Simulation summary

RuPtP6 in Pn-3 by r2SCAN+rVV10 => density ρ 6.14 g cm⁻³, E$_{hull}$ (compound itself excluded from the hull) 24 meV/atom, energy of cohesion 4.87 eV per atom
potassium gold iodide K$_4$AuI$_3$ in Cmmm by r2SCAN+rVV10 => largest longitudinal-mode acousto-optic figure of merit 26.90 10⁻¹⁵ s³/kg, highest value of the Brillouin figure n⁷p²/(ρv) 204.5 10⁻⁹ m² s/kg, pressure dependence of the mean index of refraction d⟨n⟩/dP 35.77 10⁻³ per GPa, max. stress optical coefficient (SOC) 9.70 per TPa
elpasolite-type K$_2$LiFeF$_6$ in Fm-3m by r2SCAN, quasi-harmonic to first order => r²SCAN orientation-averaged coefficient of linear thermal expansion at room temperature 32.0 10⁻⁶/K, average Grüneisen parameter at room temperature (r2SCAN) 1.74, r2SCAN thermal pressure coefficient at room temperature 4.92 MPa/K
MgPtTeO6 in P321, (02-21) surface by DFT-r2SCAN (remark: may be polar) => γ$_{surf}$ 1.6 J/m²
Cu4Te5Se in Pmmn by DFT-r2SCAN => heat of formation 0.0 eV per atom
yttrium cobalt nitride Y$_4$CoN$_5$ in Immm by DFT-r2SCAN => heat of formation -1.5 eV per atom
ScMgZn2 in Fm-3m, (211) surface by DFT-r2SCAN => work function Φ 3.7 eV
potassium cobalt oxide KCoO$_2$ in I-42d by r2SCAN+U+rVV10 => saturation magnetisation μ_0M_s 0.00 T
Mo$_3$O$_7$F$_2$ in C2 by DFT-r2SCAN => heat of formation -2.3 eV per atom
PbCoGeO$_4$ in P2$_1$ by r2SCAN+U => density ρ 6.30 g cm⁻³, E$_{hull}$ (compound itself excluded from the hull) 15 meV/atom
tin(II) tetrafluoroborate in C2 by HSE06+D3 => heat of formation -2.8 eV per atom
rhombohedral neodymium aluminate(10-14) by r2SCAN+rVV10 => γ$_{surf}$ 1.8 J/m²